DFT-r2SCAN run on Sb at the Σ5 (310)[001] symmetric tilt grain boundary in fcc Cu, substituting on the most open Cu site, one solute atom per 0.81 nm² (remark: this method missed its lab check) finished: impurity segregation energy with respect to the substitutional position in bulk Cu (negative = attractive) = -1.00 eV